## orthorhombic Ti<sub>3</sub>B<sub>4</sub>(001)/tetragonal ZnF<sub>2</sub>(110) stack
r2SCAN+rVV10 results
shortest interatomic distance across the interface: 2.01 angstrom
interface dipole barrier: -1.98 eV